First-principles data

Q: What does HSE06 + SOC give for the interface of GaAs1−xSbx (x = 0.0625) with AlAs1−xSbx (x = 0.3125) on AlAs0.6875Sb0.3125(001)?
A: The conduction band lineup (AlAs0.6875Sb0.3125 measured from GaAs0.9375Sb0.0625) is 0.512 eV, the valence band lineup (GaAs0.9375Sb0.0625 measured from AlAs0.6875Sb0.3125) is 0.322 eV, the calculated E_g(GaAs0.9375Sb0.0625) is 0.765 eV and the calculated E_g(AlAs0.6875Sb0.3125) is 1.599 eV.

Q: What does HSE06 + SOC give for the interface of In0.1875Ga0.8125As0.4375Sb0.5625 with ZnSe1−xTex (x = 0.75) on GaSb(110) (remark: this method failed a lab check: barrier for electrons)?
A: The conduction band lineup (ZnSe0.25Te0.75 measured from In0.1875Ga0.8125As0.4375Sb0.5625) is 0.761 eV.

Task: estimate the HSE06 + SOC result for the interface of CdS with GaAs1−xSbx (x = 0.5) on InP(110) (remark: this method failed a lab check: barrier for electrons).
Answer: conduction band lineup (GaAs0.5Sb0.5 measured from CdS) 0.436 eV

Q: What does HSE06 + SOC give for the interface of GaAs with In0.375Al0.625As0.5P0.5 on GaAs(110)?
A: The conduction band lineup (In0.375Al0.625As0.5P0.5 measured from GaAs) is 0.113 eV, the valence band lineup (GaAs measured from In0.375Al0.625As0.5P0.5) is 0.484 eV, the calculated E_g(GaAs) is 1.304 eV and the calculated E_g(In0.375Al0.625As0.5P0.5) is 1.901 eV.

Task: estimate the a dielectric-dependent hybrid + SOC result for the interface of β-Ga2O3 with β-AlInxGa1−xO3 (x = 0.25) on β-Ga2O3(001).
Answer: conduction band lineup (β-AlIn0.25Ga0.75O3 measured from β-Ga2O3) 0.528 eV, calculated E_g(β-Ga2O3) 5.041 eV and calculated E_g(β-AlIn0.25Ga0.75O3) 5.706 eV

Task: estimate the HSE06 + SOC result for Hg0.1875Zn0.625Cd0.1875S0.4375Se0.5625/Zn0.8125Mg0.1875S0.125Se0.875 on GaAs(001).
Answer: conduction band lineup (Zn0.8125Mg0.1875S0.125Se0.875 measured from Hg0.1875Zn0.625Cd0.1875S0.4375Se0.5625) 0.702 eV, valence band lineup (Hg0.1875Zn0.625Cd0.1875S0.4375Se0.5625 measured from Zn0.8125Mg0.1875S0.125Se0.875) 0.105 eV, calculated E_g(Hg0.1875Zn0.625Cd0.1875S0.4375Se0.5625) 1.755 eV and calculated E_g(Zn0.8125Mg0.1875S0.125Se0.875) 2.561 eV

Task: estimate the a dielectric-dependent hybrid + SOC result for the interface of LaInxLu1−xO3 (x = 0.5) with LaScO3 on LaScO3(001) (remark: this method failed a lab check: barrier for electrons).
Answer: conduction band lineup (LaScO3 measured from LaIn0.5Lu0.5O3) -0.136 eV

Task: estimate the HSE06 + SOC result for the interface of InxGa1−xAs (x = 0.625) with InxGa1−xAs (x = 0.9375) on InAs0.625P0.375(110).
Answer: conduction band lineup (In0.9375Ga0.0625As measured from In0.625Ga0.375As) 0.033 eV, valence band lineup (In0.625Ga0.375As measured from In0.9375Ga0.0625As) -0.016 eV, calculated E_g(In0.625Ga0.375As) 0.330 eV and calculated E_g(In0.9375Ga0.0625As) 0.347 eV

Task: estimate the HSE06 + SOC result for GaSb/Al0.9375Ga0.0625As0.25Sb0.75 on GaSb(001).
Answer: conduction band lineup (Al0.9375Ga0.0625As0.25Sb0.75 measured from GaSb) 0.269 eV, valence band lineup (GaSb measured from Al0.9375Ga0.0625As0.25Sb0.75) 0.513 eV, calculated E_g(GaSb) 0.589 eV and calculated E_g(Al0.9375Ga0.0625As0.25Sb0.75) 1.371 eV

Task: estimate the HSE06 + SOC result for the interface of In0.125Ga0.875As0.5P0.5 with In0.1875Al0.8125As0.5625P0.4375 on GaAs(001).
Answer: conduction band lineup (In0.1875Al0.8125As0.5625P0.4375 measured from In0.125Ga0.875As0.5P0.5) -0.063 eV, valence band lineup (In0.125Ga0.875As0.5P0.5 measured from In0.1875Al0.8125As0.5625P0.4375) 0.448 eV, calculated E_g(In0.125Ga0.875As0.5P0.5) 1.608 eV and calculated E_g(In0.1875Al0.8125As0.5625P0.4375) 1.993 eV

Task: estimate the HSE06 + SOC result for the interface of AlAs1−xSbx (x = 0.3125) with GaAs1−xSbx (x = 0.5) on InP(001).
Answer: conduction band lineup (GaAs0.5Sb0.5 measured from AlAs0.6875Sb0.3125) -0.266 eV, valence band lineup (AlAs0.6875Sb0.3125 measured from GaAs0.5Sb0.5) -0.516 eV, calculated E_g(AlAs0.6875Sb0.3125) 1.523 eV and calculated E_g(GaAs0.5Sb0.5) 0.741 eV

Q: What does HSE06 + SOC give for the interface of AlxGa1−xP (x = 0.625) with AlxGa1−xP (x = 0.3125) on AlAs0.0625P0.9375(001)?
A: The conduction band lineup (Al0.3125Ga0.6875P measured from Al0.625Ga0.375P) is 0.164 eV, the valence band lineup (Al0.625Ga0.375P measured from Al0.3125Ga0.6875P) is -0.194 eV, the calculated E_g(Al0.625Ga0.375P) is 2.198 eV and the calculated E_g(Al0.3125Ga0.6875P) is 2.169 eV.